Computed values

We ran RPBE on Ti substituting for Rh at the Σ3 (111)[1-10] symmetric tilt grain boundary in RhAl with the CsCl structure (A = 0.61 nm² per solute) (remark: not checked against measurements) and found that its lowest segregation energy, referenced to a substitutional site in bulk RhAl (negative values favour segregation) is -1.10 eV.